| crystal | system | method | remark | result |
|---|---|---|---|---|
| Si-O bond breaking by H2SO4(aq) in SiO2 modeled as a Si(OSiH3)2F-OSiH3 cluster | associative route in 1 M pre-associated etchant with 3 extra explicit solvent waters | ωB97M-V/SMD//B3LYP-D4 | this method missed its lab check | Eel(product complex) − Eel(separated reactants) -24.4 kJ/mol |
| silicon (100) surface in the 2×1 reconstruction with one chlorine atom at each end of every dimer | etch step (*Si)2(*SiCl)SiCl + H2O(g) + H2O(g) → (*Si)2(*SiCl)Si(OH) + HCl(g) + H2O(g) (H2O replacing Cl, with a second H2O as the proton's relay), 1.18 nm² supercell | r²SCAN+rVV10 | its k-points omit Γ, so the gap may be too wide | vacuum-referenced highest occupied eigenvalue of the slab prior to the step -6.21 eV; lowest unoccupied orbital energy of the initial slab on the absolute vacuum scale -4.71 eV; vacuum-aligned highest occupied level of the product slab, free of gaseous products -6.08 eV; E_LUMO of the reacted slab (E_vac = 0, any gas product removed) -4.58 eV |